{"formula": "4H-SiC", "sg": "P63mc", "case": "Mg on Si's site next to interstitial C, 4H polytype, charge -1, Cs symmetry", "xc": "RPBE at r2SCAN's lattice", "C–C bond length at the defect [Å]": 1.291}